Simulation summary

Ge(001)-(2×1) with no spectator adsorbates around the reaction site, reaction GaCH3* → Ga* + CH3* (decomposition of an adsorbed fragment; the group's CH3 moves to a surface Ge atom that is two bonds from its site) bridging the two atoms of one dimer (Ge and Ge), 2.56 nm² surface cell by transition-state theory on r²SCAN+rVV10 (remark: this method missed its lab check on barriers; the surface rearranged as it relaxed) → log10 of the rate coefficient in s⁻¹ for crossing the barrier from the path's starting point at 300 °C 4.3, log10 of the rate coefficient in s⁻¹ for crossing the barrier from the path's starting point at 400 °C 5.5, log10 of the rate coefficient in s⁻¹ for crossing the barrier from the path's starting point at 500 °C 6.4
the reaction IrCl(CO)3* → IrCl(CO)2* + CO* on Si-terminated IrSi(011) (axes b < a < c) precovered with 3.8 N(CH3)2 per nm², 1.57 nm² cell by RPBE//rev-vdW-DF2 (remark: the saddle has no imaginary mode on a rigid slab; it binds differently on the clean surface; the top lies below the separated reactants or products) → transition-state destabilisation relative to the clean surface, both energies referenced to the gas (positive = less stable) 2.00 eV
rhombohedral lanthanum aluminate in R-3c, no. 167, Sn dopant on an Al site, minimum-energy configuration at every charge state by hybrid DFT (HSE06) (remark: rough, as the host's stress is far from linear; it may have changed its form; a charge isn't stable at this strain; not checked against measurements) → change in defect formation energy at +1% strain under uniaxial stress along [100] for charge state -1, most favorable orientation, Fermi level at the VBM -316 meV
one CH4 molecule on free-standing graphene with a hexagonal pore made by removing one C6 ring, at the physisorption minimum by RPBE-D3(0) on r²SCAN+rVV10 geometries (remark: the molecule can also react with the sheet) → largest counter-aligned local moment, magnitude within its PAW sphere 0.53 μ_B, max. local moment magnitude (PAW sphere) 0.53 μ_B